Calculated properties

compound & symmetry & case & functional & remark & quadrupole coupling eQVzz/h of ¹⁷O [MHz] & net spin on the atom (in its Voronoi cell) [electrons] \\
\hline
HfZrO4 & Pc & Mg on Hf's site next to Si on Hf's site, polar orthorhombic phase, Hf and Zr in alternate (001) planes, charge -1, spin 1/2, about C1 symmetry, nucleus: O with 1 Hf at 2.04 Å, 1 Zr at 2.15 Å and 1 O at 2.34 Å, with the most spin & r2SCAN on HSE06 geometries & this charge is never the stable one & -11.2 & 0.689 \\